Within r²SCAN+rVV10//rev-vdW-DF2, conversion of surface-bound cyclo[C(C(CH2)2)CHCHC(CH3)CHCH] to cyclo[C(C(CH2)2)CCHC(CH3)CHCH] by O adatoms, with OH* as co-product, on Ru(10-15) (remark: the same calculation in rev-vdW-DF2 missed its lab check) is found to have an activation barrier from the separately adsorbed reactants of 1.82 eV.
the reaction CH2CCH2* + O* → CH2CCH* + OH* on Mo(111) was studied in rev-vdW-DF2 (remark: this method missed its lab check), where its activation barrier from the separately adsorbed reactants equals 1.04 eV.